Computed values

Formula	Symmetry	Method	Result
HgB2S2	P-3m1, No. 164	r2SCAN+rVV10	mass density 5.86 g/cc; energy relative to competing phases 39 meV atom⁻¹; cohesive energy (E_coh) 4.25 eV/atom; Fermi-level density of states 0.03 per eV per atom
PtTe5	P-3m1, No. 164	r2SCAN+D4	mass density 7.95 g/cc; Fermi-level density of states 0.195 per eV per atom